First-principles data

When Ru2TiAl (space group Pmma) is calculated with OFR2, the ρ_calc is 8.38 g cm⁻³ and the DOS(E_F) is 0.59 per eV per atom.
When Ni6Pd5W4 (space group Immm, #71) is calculated with r2SCAN meta-GGA, the calculated bandgap is 0.00 eV.
We ran r2SCAN meta-GGA on L12 YAl3 (space group Pm-3m) and found that its mean atomic volume is 19.1 Å³/atom.
When As2BaSn (space group I-42d, #122) is calculated with r2SCAN+rVV10, the ΔE_f is -0.74 eV atom⁻¹.
When the (011) sodium lanthanum titanate surface (space group C2/m, #12) is calculated with r2SCAN meta-GGA, the surface energy per unit area is 1.16 J/m².
When In2S6Ta3 (space group R32, #155) is calculated with r2SCAN+rVV10, the net magnetization is 0.00 μB/atom.
We ran HSE06 hybrid DFT on pyrite-type platinum pernitride and found that its calculated smallest valence-to-conduction band separation at the same k-point is 2.74 eV and its calculated band-gap energy (incl. SOC) is 2.44 eV.
We ran r2SCAN meta-GGA on In16O56Sn15Te (space group R-3m, #166) and found that its net magnetization is 0.00 μB/atom.
When GaInO6Te (space group P-31c, #163) is calculated with HSEsol, the mean atomic volume is 11.1 Å³/atom.
When AgBa2O3 (space group C2/m, #12) is calculated with r2SCAN+rVV10 (remark: the magnetic order is undecided), the maximum magnetic moment on an individual atom is 0.35 Bohr magnetons, the magnetization is 0.05 T, the magnitude of the spin polarization at the Fermi level is 28 % and the ferromagnetic stabilization energy relative to the lowest competing magnetic order is -1.3 meV per magnetic atom.
When InNbO3 (space group R-3) is calculated with r2SCAN meta-GGA, the mean atomic volume is 17.7 Å³/atom.
We ran r2SCAN meta-GGA on VWMnFe3Al2 (space group R3m) and found that its ρ_calc is 8.97 g cm⁻³, its energy above the convex hull of competing phases is 73 meV per atom and its cohesion energy is 4.80 eV atom⁻¹.
We ran r2SCAN meta-GGA on CuRh4Zn5 (space group P4/m, #83) and found that its ΔE_f is -0.42 eV atom⁻¹.
We ran r2SCAN meta-GGA on the (0001) Fe2Ga surface (space group P6222, #180) and found that its work function Φ is 4.75 eV.
When Cd7GdHg7LiSe8Te8 (space group P1, #1) is calculated with r2SCAN+rVV10, the shear modulus is 12 GPa and the Young's modulus of elasticity is 34 GPa.
We ran r2SCAN meta-GGA on S4Sc2Sr (space group Cmcm, #63) and found that its calculated smallest valence-to-conduction band separation at the same k-point is 1.61 eV.